Task: estimate the PBEsol result for ordered Cd0.2Hg0.2Zn0.6Se in Imm2, No. 44 (+3% equibiaxial strain in (001), other strain components zero).
Answer: energy relative to the unstrained cell 15.50 meV/atom and mean in-plane stress, positive in tension 3.300 GPa

Task: estimate the MACE-MPA-0 (machine-learned potential) result for PdCoO2 delafossite (-1% uniaxial deformation along [0001]).
Answer: energy relative to the unstrained cell 0.886 meV/atom and uniaxial stress, positive in tension -2.693 GPa

Task: estimate the GFN1-xTB (tight binding) result for TiO2(B) in C2/m, No. 12 (sheared by +6.75% between the [001] and [010] axes).
Answer: energy relative to the unstrained cell 10.62 meV/atom and shear stress 4.777 GPa

Q: What does SevenNet-l3i5 (machine-learned potential) give for LuSiO in R-3m, No. 166 (sheared by +1.12% between the [11-20] and [1-100] axes)?
A: The energy relative to the unstrained cell is 0.272 meV/atom and the shear stress is 0.489 GPa.

Q: What does PET-OMAD-S (machine-learned potential) give for In2Al3N3P2 in R3m, No. 160 (+3% uniaxial deformation along [0001])?
A: The energy relative to the unstrained cell is 8.770 meV/atom and the uniaxial stress, positive in tension is 5.798 GPa.

Q: What does PET-OMat-S (machine-learned potential) give for LiLuS2 in R-3m (-4.5% biaxial strain in the (0001) plane, other dimensions held)?
A: The energy relative to the unstrained cell is 42.04 meV/atom and the mean in-plane stress, positive in tension is -8.398 GPa.

Task: estimate the PBEsol result for ordered In0.625Ga0.125Al0.25Sb in Cm, No. 8 (+2% (001) biaxial strain) (remark: doubtful).
Answer: energy relative to the unstrained cell 4.254 meV/atom

Task: estimate the SG4 result for ordered In0.5Ga0.5P0.5Sb0.5 in P2221, No. 17 (+3% equibiaxial strain in (001), other strain components zero).
Answer: energy relative to the unstrained cell 17.92 meV/atom and mean in-plane stress, positive in tension 3.432 GPa

Task: estimate the PBEsol result for ilmenite-type MgGeO3 in R-3, No. 148 (-0.5% uniaxial deformation along [1-100]).
Answer: energy relative to the unstrained cell 0.256 meV/atom and uniaxial stress, positive in tension -1.446 GPa

Q: What does GFN1-xTB (tight binding) give for Ga2Al5P7 in R3m, No. 160 (+2% uniaxial deformation along [11-20])?
A: The energy relative to the unstrained cell is 2.616 meV/atom and the uniaxial stress, positive in tension is 1.915 GPa.

Q: What does PBEsol give for 6H-ZnS in P63mc, No. 186 (+2% equibiaxial strain in (10-10), other strain components zero)?
A: The energy relative to the unstrained cell is 7.473 meV/atom and the mean in-plane stress, positive in tension is 3.395 GPa.

Q: What does r2SCAN give for LaAlF6 in Fm-3m, No. 225 (+1% uniaxial deformation along [110])?
A: The energy relative to the unstrained cell is 0.250 meV/atom and the uniaxial stress, positive in tension is 0.458 GPa.

Q: What does SevenNet-0 (machine-learned potential) give for PbSi5 in Fmm2, No. 42 (-3% uniaxial deformation along [100]) (remark: doubtful: it relaxed to a cell whose proportions differ from the given one's by over 8%)?
A: The energy relative to the unstrained cell is 4.631 meV/atom and the uniaxial stress, positive in tension is -1.865 GPa.

Q: What does EAM (force field) give for TiCoPtAl in F-43m, No. 216 (-2.4% uniaxial deformation along [001])?
A: The energy relative to the unstrained cell is -1.914 meV/atom and the uniaxial stress, positive in tension is 1.597 GPa.

Q: What does r2SCAN give for NaAgI6 in P-1 (+1.5% biaxial strain in the (001) plane)?
A: The energy relative to the unstrained cell is 0.797 meV/atom and the mean in-plane stress, positive in tension is 0.187 GPa.

Task: estimate the MACE-MPA-0 (machine-learned potential) result for Hf2Nb3MoN6 in Amm2, No. 38 (-1% (001) biaxial strain).
Answer: energy relative to the unstrained cell 3.780 meV/atom and mean in-plane stress, positive in tension -5.493 GPa

Q: What does PET-MAD-S 1.6 (machine-learned potential) give for Hf2ZrCo in Cmc21, No. 36 (under uniaxial strain of -2.4% in the [100] direction, other dimensions fixed)?
A: The energy relative to the unstrained cell is 6.244 meV/atom and the uniaxial stress, positive in tension is -4.387 GPa.

Q: What does r2SCAN+D3(BJ) give for nevskite (BiSe) in P-3m1, No. 164 (+0.75% uniaxial deformation along [1-100])?
A: The energy relative to the unstrained cell is 0.139 meV/atom and the uniaxial stress, positive in tension is 0.342 GPa.

Task: estimate the PET-OMat-S (machine-learned potential) result for Fe13Ge3 in Pm-3m (+1.5% uniaxial strain along [111]).
Answer: energy relative to the unstrained cell 2.048 meV/atom and uniaxial stress, positive in tension 3.601 GPa

Task: estimate the PET-OMat-S (machine-learned potential) result for K2TaAlO6 in Fm-3m, No. 225 (-3% uniaxial deformation along [001]).
Answer: energy relative to the unstrained cell 8.153 meV/atom and uniaxial stress, positive in tension -7.402 GPa

Q: What does EAM (force field) give for Co3AgCu4 in Cm (+2.25% shear strain between [100] and [010])?
A: The energy relative to the unstrained cell is 0.612 meV/atom and the shear stress is 0.697 GPa.

Q: What does PET-MAD-S 1.6 (machine-learned potential) give for Cr3B4 in Immm, No. 71 (-0.8% uniaxial deformation along [001])?
A: The energy relative to the unstrained cell is 0.857 meV/atom and the uniaxial stress, positive in tension is -4.374 GPa.

Task: estimate the r2SCANh+SOC result for SnSi4Ge4C in Cm (+0.75% biaxial strain in the (100) plane).
Answer: energy relative to the unstrained cell 1.361 meV/atom and mean in-plane stress, positive in tension 1.458 GPa

Task: estimate the Stillinger-Weber (force field) result for Hg4ZnSe2Te3 in R3m (+3% shear strain between [0001] and [1-100]).
Answer: energy relative to the unstrained cell 1.323 meV/atom and shear stress 0.470 GPa